First-principles data

Task: estimate the PW91 result for Cr2MoO9 in No. 65.
Answer: ΔEf -1.66 eV atom⁻¹

Task: estimate the HSEsol result for YSc2In2N5 in Cmmm.
Answer: theoretical energy band gap 1.55 eV

Q: What does PET-OMat-S (machine-learned potential) give for V3Fe3Sn2 in No. 187?
A: The volume per atom is 14.7 Å³/atom.

Q: What does GW (G0W0 from PBEsol) give for Na3As-type lithium phosphide (+3% (0001) biaxial strain)?
A: The theoretical lowest direct band-gap energy E_dir is 2.952 eV.

Task: estimate the revTPSS result for NiCu3 in No. 166.
Answer: DOS near EF (about ±0.2 eV) 0.506 states/eV per atom and ⟨vF⟩ 5.520 10⁵ m/s

Task: estimate the PET-OMat-S (machine-learned potential) result for a two-dimensional crystal of gallium(II) sulfide (GaS) (+1.6% in-plane uniaxial strain perpendicular to the shortest lattice vector, other dimensions fixed) (remark: without LO-TO splitting).
Answer: top zone-centre optical mode 340 cm⁻¹

Q: What does PBEsol give for B2 LiHg (ε_[110] = +0.75%, uniaxial) (remark: without LO-TO splitting)?
A: The top zone-centre optical mode is 282 cm⁻¹.

Task: estimate the SevenNet-0 (machine-learned potential) result for tetragonal zircon BiVO4 in I41/amd (-1.2% uniaxial strain along [110]).
Answer: elastic strain energy 0.242 meV/atom and applied uniaxial stress (σ > 0 for tension) -0.444 GPa

Task: estimate the vdW-DF2 result for BiGaO3 in No. 194.
Answer: ΔEf -1.52 eV atom⁻¹

Task: estimate the SevenNet-l3i5 (machine-learned potential) result for CaPbHf2O6 in No. 99.
Answer: volume per atom 14.3 Å³/atom

Q: What does PBE give for D022 zirconium trialuminide?
A: The lowest optical-branch frequency at the BZ center (negative for an imaginary mode) is 126.6 cm⁻¹.

Q: What does GW (G0W0 from PBE) give for HfSnO4 in No. 65 (under biaxial strain of +1.6% in the (100) plane, other dimensions fixed)?
A: The theoretical lowest direct band-gap energy E_dir is 3.382 eV.

Task: estimate the PBEsol result for CuMnCl4 in No. 65.
Answer: ΔEf -0.82 eV atom⁻¹

Q: What does HSE06 give for BiSbTe3 in No. 160 (under biaxial strain of -2.25% in the (0001) plane, other dimensions fixed)?
A: The theoretical lowest direct band-gap energy E_dir is 0.318 eV.

Task: estimate the r2SCAN+D3(BJ) result for beta-lithium sulfate in No. 14 (ε_[010] = -0.75%, uniaxial) (remark: doubtful).
Answer: hole eff. mass (directional harmonic avg.) 6.491 m_0

Q: What does PBEsol give for CrPbO4 in No. 65 (-0.5% (001) biaxial strain)?
A: The magnetic moment is 0.33 μB per atom.